Simulation summary

(100) ThRh$_{2}$B$_{2}$C surface [I4/mmm], 5.8 Å thick | HSE | average DOS within approximately ±0.2 eV of the Fermi level 0.341 states/eV per atom
(100) CoPd$_{3}$Ni$_{4}$ surface [I4/mmm], 5.5 Å thick | HSE | theoretical band gap E$_{g}$ 0.00 eV
Fe2Ga3 [P-3m1], (0001) surface, 9.8 Å film | PBEsol+DMFT | largest paramagnetic-state d-shell local moment at long times 1.856 μ_B | maximum instantaneous local moment of a d shell 2.336 μ_B
Y$_{10}$Ga$_{3}$As$_{3}$ [P-62m], neutral Y monovacancy (V$_{\mathrm{Y}}$) (3-fold site), supercell size: 32 atoms | r²SCAN | average outward displacement of the defect's nearest neighbors 0.170 Å | largest displacement of a host atom 0.194 Å
pentavanadium octasulfide [C2/m], substitutional F impurity at the S site (F$_{\mathrm{S}}$) (site 2 of 3), 1 of 16 replaced | GGA-PBEsol (remark: doubtful: the moment doesn't fit the electron count, so bands are partly filled on this k-mesh) | average DOS within approximately ±0.4 eV of the Fermi level 0.625 states/eV per atom | spin polarisation near the Fermi level 20.06 % | total magnetic moment per cell 4.435 μ_B | max. atomic spin moment m$_{s}$ 1.443 μ_B
CaMg$_{14}$Zr [P4/mmm], neutral Zr-on-Mg antisite defect (Zr$_{\mathrm{Mg}}$) (site 1 of 5), 32-atom cell, chemical potentials of the pure elements | r2SCAN+SOC (remark: doubtful: it includes the strain energy of another functional's geometry) | formation energy E$_{f}$ 0.09 eV
inverse perovskite Sr$_{3}$SnO | MACE-MPA-0 (machine-learned potential) | heat of formation -1.57 eV/atom
Zn$_{4}$S$_{3}$Te [P-4m2], neutral interstitial O atom (O$_{\mathrm{i}}$), 32-atom cell, chemical potentials of the pure elements | r²SCAN | formation energy E$_{f}$ -0.40 eV